α-magnesium hydride (100) surface in P42/mnm, no. 136, 6.7 Å thick; r2SCAN+D3(BJ)-ATM; calculated smallest valence-to-conduction band gap at the same k-point 4.111 eV
SrCaTi2O6, (100) slab, approximately 8 Å thick; r2SCAN+D3(BJ)-ATM; calculated smallest valence-to-conduction band gap at the same k-point 2.856 eV